{"formula": "Hf3TaNb2N6", "sg": "P3m1", "case": "V substituting for Hf (site 1 of 3), 1 in 12", "xc": "LDA", "substitution energy [eV]": 1.52}
{"formula": "manganese diboride (MnB2)", "sg": "P6/mmm", "case": "neutral vacant manganese site, 24-atom cell, B-rich growth conditions", "xc": "PBEsol", "formation energy [eV]": 0.43}
{"formula": "HfSiO4", "sg": "P-421m", "case": "(100) surface, 4.5 Å film", "xc": "WC", "calculated band gap [eV]": 5.10, "observed": "bulk HfSiO4 (amorphous): band gap 6.0 eV"}
{"formula": "LiNbO3-type lithium tantalate", "case": "neutral interstitial hydrogen atom, 40-atom simulation cell, with respect to the elemental phases", "xc": "MACE-MPA-0 (machine-learned potential)", "formation energy [eV]": 0.60}
{"formula": "GaInPAs", "sg": "P3m1", "case": "(11-20) face, film thickness 6.1 Å", "xc": "PBE+D4", "electron affinity [eV]": 4.47}
{"formula": "Ga2AlBP4", "sg": "P-42m", "xc": "PBEsol", "density [g/cm³]": 3.517, "mean distance to the nearest neighbour [Å]": 2.155, "lattice constant a [Å]": 5.242, "lattice constant c [Å]": 5.176, "mean distance from Ga to its 4 nearest neighbours [Å]": 2.341, "mean distance from B to its 4 nearest neighbours [Å]": 2.043}
{"formula": "WC-type NbN", "sg": "P-6m2", "case": "(11-20) surface, 8.8 Å film", "xc": "PBEsol", "density of states within about 0.2 eV of the Fermi level [states/eV per atom]": 0.547}
{"formula": "NiYSi3", "sg": "Cmmm", "case": "(100) face, film thickness 7.8 Å", "xc": "PBE", "work function [eV]": 4.26}
{"formula": "Al2B2PN3", "sg": "Fmm2", "xc": "PET-OMat-S (machine-learned potential)", "remark": "doubtful: the cell and its end members may not have kept one structure", "energy of mixing from AlBN2 and AlBP2 in the P-4m2 structure [meV/atom]": 263.0}
{"formula": "W3Ta3B2P2", "sg": "Amm2", "xc": "PBEsol", "volume [Å³/atom]": 13.2}
{"formula": "SrBaNb2O6", "sg": "P4/mmm", "case": "F substituting for O (site 2 of 2), 8.33% F", "xc": "PBEsol", "density of states within about 0.4 eV of the Fermi level [states/eV per atom]": 0.255}
{"formula": "rhombohedral lanthanum aluminate", "sg": "R-3c", "xc": "LDA", "static dielectric constant": 25.3, "observed": "static permittivity 23.4 (rhombohedral perovskite, ceramic, 298 K, microwave frequency)"}
{"formula": "Co4MoTa", "sg": "F-43m", "case": "vanadium substitutional on tantalum, 1 out of 4", "xc": "PBEsol", "density of states within about 0.4 eV of the Fermi level [states/eV per atom]": 1.601, "spin polarisation near the Fermi level [%]": -3.53, "net spin moment of the cell [μB]": 2.424, "largest spin moment on one atom [μB]": 0.231}
{"formula": "TiSi", "sg": "Cmmm", "xc": "SevenNet-l3i5 (machine-learned potential)", "volume [Å³/atom]": 14.7}
{"formula": "Zn2MgSe3", "sg": "Imm2", "case": "(010) face, film thickness 18.3 Å", "xc": "HSE06@PBE", "calculated smallest direct gap [eV]": 2.860}
{"formula": "ReMnS4", "sg": "P-1", "xc": "PBE+D3(BJ)", "lattice constant a [Å]": 6.174, "lattice constant b [Å]": 6.216, "lattice constant c [Å]": 6.332, "density [g/cm³]": 6.075, "mean distance to the nearest neighbour [Å]": 2.284, "mean spacing of the layers [Å]": 5.870}
{"formula": "FeCo", "sg": "Cmme", "case": "(110) face, film thickness 9.1 Å", "xc": "PBEsol", "work function [eV]": 4.53}
{"formula": "AlInAsSb", "sg": "R3m", "case": "(11-20) face, film thickness 5.9 Å", "xc": "PBE", "surface energy [J/m2]": 0.39}
{"formula": "CdSiS3", "sg": "P3m1", "case": "nanosheet, layer number N = 1", "xc": "LDA", "remark": "doubtful", "work function [eV]": 5.13}
{"formula": "ordered RuGe0.25Si0.75", "sg": "R3", "case": "iridium substitutional on ruthenium (next to 1 Ge, 6 Ru and 6 Si), 1 out of 16", "xc": "PBE", "substitution energy [eV]": 0.20}
{"formula": "Zr6CN5", "sg": "Cmmm", "case": "(010) face, film thickness 13.7 Å", "xc": "PBEsol", "work function [eV]": 2.39}
{"formula": "C40 VSi2", "sg": "P6222", "case": "(0001) surface, 10.5 Å film", "xc": "PBEsol", "magnetic moment [μB/atom]": 0.18}
{"formula": "ordered InSe0.5S0.5", "sg": "P3m1", "case": "nanosheet, 3 ML", "xc": "optB88-vdW", "cleavage energy [J/m2]": 0.34}
{"formula": "InGa2Al3P6", "sg": "P1", "xc": "PBEsol", "electron effective mass [m_e]": 0.34}